First-principles data

Formula & Space group & System & Functional & Result \\
\hline
FeSi$_2$ & Fm-3m, No. 225 & under biaxial strain of -1% in the (111) plane & MACE-MPA-0 (machine-learned potential) & energy difference ΔE with respect to the unstrained lattice 1.579 meV per atom; average in-plane stress (tensile positive) -1.891 GPa \\
YSc$_2$In$_3$N$_6$ & P-3m1, No. 164 & - & rMS-RPBEl & formation energy from the elements -0.64 eV atom⁻¹ \\
Zn$_4$LaCd & P4/mmm, No. 123 & - & PET-OMAD-S (machine-learned potential) & formation energy from the elements -0.13 eV atom⁻¹ \\
Sr$_3$Be$_3$Sb$_2$AsH$_3$ & R3, No. 146 & - & HISS+SOC & mean atomic volume 18.0 Å3/atom \\
CaTiAu$_2$Ge & I-4m2, No. 119 & - & optB88-vdW & D(E) averaged from about 0.2 eV below to about 0.2 eV above E$_F$ 0.618 states/eV per atom \\
Ti4Ag3Hg & I4/mmm & - & MACE-MPA-0 (machine-learned potential) & min. optical phonon freq. at Γ (imag. as negative) 67.52 cm-1 \\
CaZrN$_2$ & R-3m, No. 166 & under biaxial strain of +0.5% in the (0001) plane & PET-OMat-S (machine-learned potential) & mean atomic volume 13.5 Å3/atom \\
CaO$_2$ & Pna2$_1$, No. 33 & under biaxial strain of -1% in the (001) plane & r²SCAN+D3(BJ)-ATM & calculated band gap E$_g$ 4.23 eV \\